Computed values

When Co4SnSb12 (Im-3, cubic) is calculated with PBEsol+DMFT at 600 K with a fixed double counting, paramagnetic, the calculated paramagnetic-phase band gap from dynamical mean-field theory is 0.0 eV, the DMFT mass enhancement is 1.13, the DMFT Sommerfeld coefficient per mole of formula units is 14.8 mJ/(mol K²), the largest instantaneous local magnetic moment along one axis from DMFT is 1.33 μ_B and the max. long-lived local moment mz (DMFT, PM phase) is 0.10 μ_B. When ErNiGeSi2 (Cmmm, orthorhombic) is calculated with r2SCAN+DMFT at 600 K with a fixed double counting, paramagnetic (remark: 4f levels left out; 4f moments left out), the calculated paramagnetic-phase band gap from dynamical mean-field theory is 0.0 eV, the DMFT mass enhancement is 1.04, the DMFT Sommerfeld coefficient per mole of formula units is 2.7 mJ/(mol K²), the largest instantaneous local magnetic moment along one axis from DMFT is 0.94 μ_B and the max. long-lived local moment mz (DMFT, PM phase) is 0.03 μ_B.